| Crystal | Space group | Theory | Result |
|---|---|---|---|
| MgZnO₂ | Pna2₁, orthorhombic | the study of doping limits (r²SCAN, against HSE06's band edges) | lowest Fermi level attainable by p-type doping, referenced to the VBM 0.20 eV; n-type dopability limit below the conduction-band minimum (CBM) -1.10 eV |
| AgCdGaTe₃ | C222₁, orthorhombic | the study of doping limits (r²SCAN, against HSE06's band edges) | lowest Fermi level attainable by p-type doping, referenced to the VBM 0.15 eV; n-type dopability limit below the conduction-band minimum (CBM) 0.27 eV |
| Ca2GaSe4 | P21/c | the study of doping limits (r²SCAN+rVV10, against HSE06's band edges) | lowest Fermi level attainable by p-type doping, referenced to the VBM 0.15 eV |
| R-diniobium pentoxide | C2/m, monoclinic | the study of doping limits (r²SCAN, against HSE06's band edges) | lowest Fermi level attainable by p-type doping, referenced to the VBM 1.64 eV |
| ZrSnO₄ | P2/c, monoclinic | the study of doping limits (r²SCAN, against HSE06's band edges) | lowest Fermi level attainable by p-type doping, referenced to the VBM 1.28 eV; n-type dopability limit below the conduction-band minimum (CBM) 0.49 eV; lesser of the p-type doping limit above E_V and the n-type doping limit below E_C 0.49 eV |
| strontium zinc oxysulfide (SrZnOS) | P6₃mc, hexagonal | the study of doping limits (r²SCAN, against HSE06's band edges) | lowest Fermi level attainable by p-type doping, referenced to the VBM 0.93 eV |
| lanthanum magnesium titanate (La₂MgTiO₆) | P2₁/c, monoclinic | the study of doping limits (r²SCAN, against HSE06's band edges) | lowest Fermi level attainable by p-type doping, referenced to the VBM 1.58 eV; n-type dopability limit below the conduction-band minimum (CBM) 0.31 eV |
| CuBe₂GaTe₄ | I4̄, tetragonal | the study of doping limits (r²SCAN, against HSE06's band edges) | lowest Fermi level attainable by p-type doping, referenced to the VBM 0.05 eV; n-type dopability limit below the conduction-band minimum (CBM) 0.64 eV; larger of the n-type and p-type doping limits 0.64 eV |
| La₂(CN₂)₃ | C2/c, monoclinic | the study of doping limits (r²SCAN+rVV10, against HSE06's band edges) | lowest Fermi level attainable by p-type doping, referenced to the VBM 2.24 eV |
| SrIn₂Se₂S₂ | Fddd, orthorhombic | the study of doping limits (r²SCAN+rVV10, against HSE06's band edges) | lowest Fermi level attainable by p-type doping, referenced to the VBM 0.26 eV |
| Ga₂SeS | Pnma, orthorhombic | the study of doping limits (r²SCAN+rVV10, against HSE06's band edges) | lowest Fermi level attainable by p-type doping, referenced to the VBM -0.40 eV |
| dicesium trisulfide (Cs₂S₃) | Cmc2₁, orthorhombic | the study of doping limits (r²SCAN+rVV10, against HSE06's band edges) | lowest Fermi level attainable by p-type doping, referenced to the VBM -0.37 eV |
| CuCdAlTe₃ | Cc, monoclinic | the study of doping limits (r²SCAN, against HSE06's band edges) | lowest Fermi level attainable by p-type doping, referenced to the VBM -0.04 eV; n-type dopability limit below the conduction-band minimum (CBM) 0.73 eV |
| Zn3BeTe4 | I-42m | the study of doping limits (r²SCAN, against HSE06's band edges) | lowest Fermi level attainable by p-type doping, referenced to the VBM -0.63 eV; n-type dopability limit below the conduction-band minimum (CBM) 0.94 eV |
| Sm₂Se₂S | Pnma, orthorhombic | the study of doping limits (r²SCAN+rVV10, against HSE06's band edges) | lowest Fermi level attainable by p-type doping, referenced to the VBM -0.19 eV; n-type dopability limit below the conduction-band minimum (CBM) -1.63 eV |
| TaNb₃V₄O₂₀ | Pm, monoclinic | the study of doping limits (r²SCAN, against HSE06's band edges) | lowest Fermi level attainable by p-type doping, referenced to the VBM 1.90 eV |
| NaGaP | C2/m, monoclinic | the study of doping limits (r²SCAN+rVV10, against HSE06's band edges) | lowest Fermi level attainable by p-type doping, referenced to the VBM -0.33 eV; n-type dopability limit below the conduction-band minimum (CBM) -0.09 eV |
| In₂SnTe | P4̄m2, tetragonal | the study of doping limits (r²SCAN, against HSE06's band edges) | lowest Fermi level attainable by p-type doping, referenced to the VBM 0.06 eV; n-type dopability limit below the conduction-band minimum (CBM) -0.45 eV |
| ZnAl2Te4 | I-4 | the study of doping limits (r²SCAN, against HSE06's band edges) | lowest Fermi level attainable by p-type doping, referenced to the VBM 0.53 eV; n-type dopability limit below the conduction-band minimum (CBM) 0.642 eV |
| zinc telluride (ZnTe) | - | the study of doping limits (r²SCAN+rVV10, against HSE06's band edges) | lowest Fermi level attainable by p-type doping, referenced to the VBM -0.62 eV; n-type dopability limit below the conduction-band minimum (CBM) 0.52 eV; lesser of the p-type doping limit above E_V and the n-type doping limit below E_C -0.62 eV |
| Si₃As₄ | I4̄2m, tetragonal | the study of doping limits (r²SCAN+rVV10, against HSE06's band edges) | lowest Fermi level attainable by p-type doping, referenced to the VBM -0.43 eV; n-type dopability limit below the conduction-band minimum (CBM) -0.743 eV |
| ScNbO4 | C2/c | the study of doping limits (r²SCAN, against HSE06's band edges) | lowest Fermi level attainable by p-type doping, referenced to the VBM 1.81 eV |
| BaCdAl₄O₈ | P3̄1m, trigonal | the study of doping limits (r²SCAN, against HSE06's band edges) | lowest Fermi level attainable by p-type doping, referenced to the VBM 1.13 eV; n-type dopability limit below the conduction-band minimum (CBM) 1.23 eV |
| chalcopyrite zinc tin diphosphide | - | the study of doping limits (r²SCAN, against HSE06's band edges) | lowest Fermi level attainable by p-type doping, referenced to the VBM 0.00 eV; n-type dopability limit below the conduction-band minimum (CBM) 0.19 eV |
| Ga₄GeSb₂Te | I4̄, tetragonal | the study of doping limits (r²SCAN, against HSE06's band edges) | lowest Fermi level attainable by p-type doping, referenced to the VBM -0.02 eV; n-type dopability limit below the conduction-band minimum (CBM) 0.50 eV; lesser of the p-type doping limit above E_V and the n-type doping limit below E_C -0.02 eV |
| aluminium monoselenide (AlSe) | P6₃/mmc, hexagonal | the study of doping limits (r²SCAN+rVV10, against HSE06's band edges) | lowest Fermi level attainable by p-type doping, referenced to the VBM -0.27 eV; n-type dopability limit below the conduction-band minimum (CBM) -0.92 eV |
| ZrSeS₂ | P2₁/m, monoclinic | the study of doping limits (r²SCAN+rVV10, against HSE06's band edges) | lowest Fermi level attainable by p-type doping, referenced to the VBM -1.01 eV |
| ZnAlAsSe | Pmn2₁, orthorhombic | the study of doping limits (r²SCAN+rVV10, against HSE06's band edges) | lowest Fermi level attainable by p-type doping, referenced to the VBM 0.34 eV; n-type dopability limit below the conduction-band minimum (CBM) 0.66 eV; lesser of the p-type doping limit above E_V and the n-type doping limit below E_C 0.34 eV |
| GaAlSb₂ | I4̄2d, tetragonal | the study of doping limits (r²SCAN+rVV10, against HSE06's band edges) | lowest Fermi level attainable by p-type doping, referenced to the VBM -0.66 eV; n-type dopability limit below the conduction-band minimum (CBM) 0.09 eV |
| Mg₄ZnSe₅ | Cmc2₁, orthorhombic | the study of doping limits (r²SCAN, against HSE06's band edges) | lowest Fermi level attainable by p-type doping, referenced to the VBM 0.14 eV; n-type dopability limit below the conduction-band minimum (CBM) -0.02 eV; larger of the n-type and p-type doping limits 0.14 eV |
| lanthanum mononitride (LaN) | I4mm, tetragonal | the study of doping limits (r²SCAN, against HSE06's band edges) | lowest Fermi level attainable by p-type doping, referenced to the VBM 0.66 eV; n-type dopability limit below the conduction-band minimum (CBM) -1.874 eV |
| Ag₂GeSeS₂ | Cc, monoclinic | the study of doping limits (r²SCAN+rVV10, against HSE06's band edges) | lowest Fermi level attainable by p-type doping, referenced to the VBM -0.15 eV |